At the r²SCAN+D3(BJ)-ATM level, neutral Mg on the Pt site (MgPt) in Mg2Pt6B (Fm-3m) (36-atom cell, from the pure elements) shows a formation enthalpy of -0.93 eV.
According to PBEsol, a neutral Au vacancy in BaLaAuTe3 (Cmcm) (36-atom cell, from the pure elements) has a formation enthalpy of 0.91 eV.
According to HSE06, a neutral La vacancy defect (VLa) in La3Pd2Ag (R-3c) (24-atom cell, from the pure elements) (remark: doubtful: it includes the strain energy of another functional's geometry) has a formation enthalpy of 2.30 eV.
According to SevenNet-l3i5 (machine-learned potential), a neutral Pt vacancy defect (VPt) (site 5 of 5) in MoCoPt14 (P4/mmm) (32-atom cell, from the pure elements) has a formation enthalpy of 1.08 eV.